compound, case, theory, remark, passivation reaction energy (negative if exothermic) exchanging atoms with trigonal Se (Fermi level at mid-gap of amorphous InGaZnO4) [eV], "passivation reaction energy using H2Se as the source and giving off H2 (negative for exothermic), with E_F at mid-gap of amorphous InGaZnO4 [eV]"
defect complex of an oxygen vacancy and an added selenium atom near the a-SiO2/a-InGaZnO4 heterointerface, 1.3 Å into the a-InGaZnO4 from interface 1, HISS, one site in one model; a lower structure may be missing; the passivant doesn't stay bonded at the defect; includes a wider rearrangement of the stack; an unsure charge correction; not checked against measurements, -0.54, -0.52